When an ordered alloy with lead at a site fraction x = 1/16 on the ruthenium sublattice of ruthenium in #194 (P-6m2 Ru15Pb cell, zero net charge, [0001] tensile loading, transverse and shear stresses relaxed) is calculated with r²SCAN (remark: run without spin, though a magnetic state lies lower at the highest stress), the distance between the Ru-Ru neighbours that the load stretches most (at 10% tensile strain) is 2.899 Å, the distance between the Ru-Ru neighbours that the load stretches most (at 12.5% tensile strain) is 3.018 Å, the distance between the Ru-Ru neighbours that the load stretches most (at 15% tensile strain) is 3.112 Å and the distance between the Ru-Ru neighbours that the load stretches most (at 17.5% tensile strain) is 3.197 Å.